{"compound": "TiNbRu2", "space_group": "P4/mmm", "system": "(110) surface, 6.5 Å film", "method": "r²SCAN", "remark": "doubtful", "density of states within about 0.2 eV of the Fermi energy [states/eV per atom]": 0.682}
{"compound": "Al2NP", "space_group": "P3m1, trigonal", "method": "PBEsol", "cell length a [Å]": 3.462, "lattice parameter c [Å]": 5.783, "calculated density [g/cm³]": 2.737, "mean nearest-neighbor separation [Å]": 2.029, "average distance from P to its 4 nearest neighbors [Å]": 2.281}
{"compound": "InGa2AlAs4", "space_group": "R3m", "system": "Sb substituting for As (next to 4 Ga), 1 in 16", "method": "r²SCAN+rVV10", "computed max. energy gap near E_F [eV]": 0.370, "computed occupied-unoccupied gap [eV]": 0.370}
{"compound": "Ir-In compound IrIn2", "space_group": "Fddd, orthorhombic", "system": "(010) surface, 5.0 Å thin film", "method": "PBE", "surface formation energy [J/m2]": 0.91}
{"compound": "In3PAs2 (010)", "space_group": "Imm2, orthorhombic", "system": "19.0 Å thin film", "method": "HSE06", "electron affinity (EA) [eV]": 3.88}
{"compound": "Zr2Mo2S7Br", "space_group": "Cm, monoclinic", "system": "far configuration", "method": "PBE+D3(BJ)", "pair interaction energy (negative = attractive) [eV]": 1.178}
{"compound": "WSeTe", "space_group": "P-6m2, hexagonal", "system": "neutral selenium antisite on the tellurium site (SeTe), 24-atom supercell", "method": "PBE0@PBE", "remark": "doubtful: the step to a band edge, which was taken from another method's bands, may not hold here", "computed max. energy gap near E_F [eV]": 1.857, "computed occupied-unoccupied gap [eV]": 1.857}
{"compound": "Sn2SiGeS8", "space_group": "C2, monoclinic", "method": "PBE", "formation energy per atom [eV per atom]": -0.37}